Computed values

formula	symmetry	case	functional	result
MoO8SiY2	C2, no. 5	neutral V_Y center (site 1 of 2), 24-atom supercell	r²SCAN	total spin moment per cell 3 μB; largest local magnetic moment (spin contribution) 0.539 μB
Br6HgRbSc(11-20) surface	P312, no. 149	3.5 Å thick	HSEsol	calculated Eg 4.3 eV
CaNi5Sc4	P4/mmm, no. 123	-	PBEsol	E_f -0.4 eV atom⁻¹
CuHfPd(110) surface	I4mm, no. 107	11.9 Å thick	r²SCAN	vacuum work function 4.4 eV